According to DFT-HSE06, Ga3InAs4 in Cc (remark: doubtful: it includes the strain energy of another functional's geometry) has an E − E(Cm order, 42% unlike pairs) of -2.787 meV/atom.

According to DFT (LDA), AlIn3As4 in Cm (Cm order with 46% unlike pairs) has an E − E(Cm order, 42% unlike pairs) of -2.977 meV/atom.